DFT results

HSE06 run on wurtzite GaN (space group P63mc), S on N's site finished: nearest-neighbour S–Ga distance, charge state +1 = 2.24 Å, S off-site displacement, q = +1 = 0.05 Å